LaPb2 in I41/amd by LDA (remark: without LO-TO splitting) -> highest zone-center phonon frequency 128 cm-1
La2Ir in P-3m1 by PET-OMat-S (machine-learned potential) -> volume 35.0 Å³/atom